At the PBEsol on r2SCAN geometries level, vacancy-assisted cobalt migration in ScAl in Pm-3m (on the Sc sublattice, in a pair with one Sc vacancy) (remark: not checked against measurements; the whole cell distorts, so it may depend on the cell's size; may not be converged with the cell's size) shows a solute-vacancy binding energy (positive if they attract) of 0.12 eV.
At the RPBE on r2SCAN geometries level, vacancy-assisted gallium migration in WC in P-6m2 (on the C sublattice, in a pair with one C vacancy) (remark: not checked against measurements) shows a solute-vacancy binding energy (positive if they attract) of 0.38 eV.
At the optB86b-vdW on r2SCAN geometries level, vacancy-assisted iridium migration in TiAl3 in I4/mmm (begun from Ir on an Al site and an Al vacancy, lowest pair configuration with Ir relocated to an Ti site) (remark: not checked against measurements; the host rearranges differently round the pair and the lone vacancy) shows a solute-vacancy binding energy (positive if they attract) of 0.41 eV.
At the r2SCAN level, vacancy-assisted gold migration in TiTaN2 in I41/amd (ordered compound, not a random alloy, X_N–V_N pair (X = migrating atom)) (remark: not checked against measurements) shows a solute-vacancy binding energy (positive if they attract) of 0.27 eV.
At the RPBE on r2SCAN geometries level, vacancy-assisted lithium migration in Pd2Si in P-62m (on the Pd sublattice, in a pair with one Pd vacancy) (remark: not checked against measurements) shows a solute-vacancy binding energy (positive if they attract) of 0.02 eV.
At the optB86b-vdW on r2SCAN geometries level, Mn migration by the vacancy mechanism in TaN in P-62m (on Ta's site, paired with a vacancy of Ta) (remark: not checked against measurements; may not be converged with the cell's size) shows a solute-vacancy binding energy (positive if they attract) of -0.32 eV.
At the PBEsol on r2SCAN geometries level, vacancy-assisted scandium migration in Ta2N in P-31m (on the Ta sublattice, in a pair with one Ta vacancy) (remark: not checked against measurements) shows a solute-vacancy binding energy (positive if they attract) of -0.01 eV.
According to RPBE on r2SCAN geometries, vacancy-assisted titanium migration in Ta2C in P-3m1 (on the Ta sublattice, in a pair with one Ta vacancy) (remark: not checked against measurements) has a solute-vacancy binding energy (positive if they attract) of 0.13 eV.
At the optB86b-vdW on r2SCAN geometries level, vacancy-assisted yttrium migration in NbC in Fm-3m (on the Nb sublattice, in a pair with one Nb vacancy) (remark: not checked against measurements) shows a solute-vacancy binding energy (positive if they attract) of -0.06 eV.
According to PBEsol on r2SCAN geometries, vacancy-assisted rhenium migration in OsAl in Pm-3m (begun from Re on an Os site and an Os vacancy, lowest pair configuration with Re relocated to an Al site) (remark: not checked against measurements; the host rearranges differently round the pair and the lone vacancy) has a solute-vacancy binding energy (positive if they attract) of -0.02 eV.
At the optB86b-vdW on r2SCAN geometries level, vacancy-assisted iridium migration in TiC in Fm-3m (on the Ti sublattice, in a pair with one Ti vacancy) (remark: not checked against measurements) shows a solute-vacancy binding energy (positive if they attract) of 0.87 eV.
According to optB86b-vdW on r2SCAN geometries, vacancy-assisted germanium migration in Nb4N3 in I4/mmm (on the Nb sublattice, in a pair with one Nb vacancy) (remark: not checked against measurements) has a solute-vacancy binding energy (positive if they attract) of 0.30 eV.